DFT results

Formula, System, Theory, Remark, Result
SF6 on the bare (110) surface of rutile TiO2, "molecular adsorption, coverage 0.87 nm⁻²", r2SCAN+rVV10, -, closest bonding distance of adsorbate F to surface Ti 2.61 Å; largest change in S–F bond distance upon adsorption 0.030 Å
SiF2/TiN(100) adsorption system with a bare substrate, "molecular adsorption, coverage 0.86 nm⁻²", r2SCAN+rVV10, -, closest bonding distance of adsorbate F to surface Ti 2.19 Å; closest bonding distance of adsorbate Si to surface N 1.80 Å; largest change in Si–F bond distance upon adsorption 0.120 Å
hexafluorobutadiene adsorbed on bare C54-TiSi2(001), "molecular adsorption, coverage 0.64 nm⁻²", r2SCAN+rVV10, "the thin slab distorts; the surface is metastable, as it has a lower form; at best metastable, as a reacted form is lower in r2SCAN+rVV10", closest bonding distance of adsorbate F to surface Ti 2.10 Å; closest bonding distance of adsorbate C to surface Si 2.00 Å; largest change in C–F bond distance upon adsorption 0.219 Å; largest Δr(C–C) upon adsorption 0.189 Å
XeF2 adsorption complex on clean Ti(0001), "coverage 0.84 per nm², reacted: split into Xe (unbound) and 2 × F (on Ti), 2 Xe-F bonds opened", r2SCAN+rVV10, the slab's magnetism is unchecked; the slab's magnetism is probably much exaggerated, closest bonding distance of adsorbate F to surface Ti 2.07 Å